Calculated properties

compound & space group & case & functional & remark & bulk modulus K [GPa] & experiment \\
\hline
SnPb$_4$SeTe$_4$ & I4/mmm, no. 139 & - & PET-MAD-S 1.6 (machine-learned potential) & - & 40 & - \\
Pd$_7$Al$_3$ & C2/m, no. 12 & - & SevenNet-l3i5 (machine-learned potential) & - & 155 & - \\
Sr$_2$TeI$_2$ & R-3m, no. 166 & - & rev-vdW-DF2 & - & 17 & - \\
rock-salt LaS & Fm-3m & - & AM05 & - & 88 & bulk modulus 89 GPa \\
Hf$_5$RhCo$_4$ & P4/mmm, no. 123 & - & MACE-MPA-0 (machine-learned potential) & - & 148 & - \\
La$_2$InGaC$_2$O$_2$ & P3m1, no. 156 & - & DFT-PBEsol & - & 125 & - \\
LaClAt$_2$ & R3m, no. 160 & - & HSE06+D3 & - & 15 & - \\
Zr3As & I-4 & - & PET-OMat-S (machine-learned potential) & - & 114 & - \\
Cu$_2$CoAl$_4$ & P4/mmm, no. 123 & - & HISS & - & 134 & - \\
Ba$_2$IrO$_6$ & Fm-3m, no. 225 & - & DFT-HSE06 & - & 60 & - \\
CoRh & P4/nmm, no. 129 & - & MACE-MPA-0 (machine-learned potential) & - & 233 & - \\
MgCd$_2$HgS$_4$ & P3m1, no. 156 & constrained to the MgCd$_2$HgSe$_4$ lattice & DFT-HSE06 & - & 31 & - \\
NbOBr$_2$I & C2, no. 5 & - & MACE-MPA-0+D3(BJ) (machine-learned potential) & - & 18 & - \\
Mg$_4$S$_2$I$_3$Br & Cm, no. 8 & - & HSE06+D3(BJ) & - & 32 & - \\
Al$_7$As$_3$P$_4$ & R3m, no. 160 & - & SevenNet-l3i5 (machine-learned potential) & - & 77 & - \\
W$_2$Co$_3$Cu & R-3m, no. 166 & - & DFT-r2SCAN & - & 253 & - \\
MgCu$_5$ & P-62m, no. 189 & - & EAM (force field) & - & 104 & - \\
Ti$_3$SnC & Pm-3m, no. 221 & - & SevenNet-l3i5 (machine-learned potential) & - & 164 & - \\
CoNi$_2$Sn$_3$ & P-3m1, no. 164 & constrained to the CoNi$_2$Al$_3$ lattice & DFT-r2SCAN & - & 458 & - \\
CaCu2Ga & R-3m & - & DFT-HSE06 & - & 56 & - \\
Cs$_3$KAg$_2$As$_2$ & Pm, no. 6 & constrained to the Cs$_3$KAg$_2$P$_2$ lattice & DFT-r2SCAN & - & 24 & - \\
CoWAs$_2$ & P6$_3$/mmc, no. 194 & - & DFT-HSE06 & - & 201 & - \\
ordered CdS$_{0.25}$Te$_{0.75}$ & P3m1, no. 156 & - & SevenNet-0 (machine-learned potential) & - & 34 & - \\
Nb$_2$Ru$_3$ & I4/mmm, no. 139 & - & MACE-MPA-0 (machine-learned potential) & - & 218 & - \\
Mg$_4$RuAg$_3$ & P4/mmm, no. 123 & - & PET-OMat-S (machine-learned potential) & - & 69 & - \\
Zr$_8$W & I4/mmm, no. 139 & - & DFT-PBEsol & - & 99 & - \\
SnPb2Se3 & P-3m1 & - & DFT-PBEsol & - & 54 & - \\
Ti$_2$Ru$_2$CoCuAl$_2$ & P-4m2, no. 115 & - & DFT-PBEsol & - & 200 & - \\
Ce1 In1 Pd2 & Fm$\bar{3}$m, cubic & - & optPBE-vdW & doubtful: the cell is unstable against strain in DFT & 93 & - \\
Nb3TaMo4 & P4/mmm & - & DFT-r2SCAN & - & 228 & - \\
Au$_4$Ni$_2$Li$_3$ & C2/m, no. 12 & - & PET-OMat-S (machine-learned potential) & - & 92 & - \\
Cu$_3$Ta$_{13}$ & Amm2, no. 38 & - & EAM (force field) & - & 148 & - \\